- TiTa2Nb3 (P4/mmm), on the lattice of TiTa2Mo3: r²SCAN (remark: without LO-TO splitting) maximum zone-center phonon frequency (no LO-TO splitting) 238 cm-1
- ThSe<sub>2</sub>Cl<sub>2</sub> (C2/m, no. 12), +3% biaxial strain in the (001) plane, other dimensions held: HSE06+D3(BJ) (remark: without LO-TO splitting) maximum zone-center phonon frequency (no LO-TO splitting) 302 cm-1
- Cu<sub>5</sub>AuAs<sub>2</sub> (I4/mmm, no. 139): r²SCAN ρ<sub>calc</sub> 5.711 g cm⁻³, mean NN distance 2.288 Å, lattice constant a 6.405 Å, length of lattice vector c 9.419 Å, mean bond length at the Cu site for 2-fold coordination 2.266 Å, mean bond length at the Au site for 2-fold coordination 2.447 Å
- As1 Br1 Zn2 (I-42d): r2SCAN+D3(BJ) harmonic mean of the directional hole effective masses 0.705 m₀
- B2 ruthenium aluminide (Pm-3m, no. 221), +1.5% biaxial strain in the (110) plane, other dimensions held: r²SCAN (remark: without LO-TO splitting) maximum zone-center phonon frequency (no LO-TO splitting) 314 cm-1
- Li3UO4 (I4/mmm), +1% uniaxial strain along [100]: r²SCAN volume 10.5 Å3/atom
- Hf1 S6 Ti1 Zr1 (R3): rVV10 heat of formation -1.60 eV atom⁻¹
- CSi<sub>3</sub> (P-6m2, no. 187), +1.5% biaxial strain in the (0001) plane: r²SCAN (remark: without LO-TO splitting) maximum zone-center phonon frequency (no LO-TO splitting) 752 cm-1